Calculated properties

Rh2Zn11 in I-43m
functional: rev-vdW-DF2
mean atomic volume: 14.3 Å3/atom